Computed values

HfAl2O5 (amorphous), reaction Hf-O + NH3 → Hf-NH2 + H-O of one molecule with one Hf-O bond, at a 2 Å Hf–O bond taken as representative, attacked Hf coordinated to 7 O, leaving O to 1 Al and 2 Hf at angles of 103° and 121° to the bond, IS with the molecule adjacent by r²SCAN+rVV10 (remark: a learned potential made the glass) → d(Hf–O) between the attacked and leaving atoms 2.00 Å, Hf(attacked)–N(molecule) distance 2.19 Å, distance of the transferred hydrogen atom from the molecule's nitrogen atom 1.01 Å, internuclear distance r from the migrating H to the leaving-group O 4.28 Å